Computed values

When PtCu3 (Pmm2) is calculated with LDA+SOC, the DOS within ~0.2 eV of EF is 0.375 states/eV per atom and the mean magnitude of the group velocity on the Fermi surface is 5.565 10⁵ m/s.

We ran PET-MAD-S 1.6 (machine-learned potential) on ZrTa6C7 (C2/m) ((001) biaxial strain, ε = +3%) and found that its volume per atom is 11.8 A^3/atom.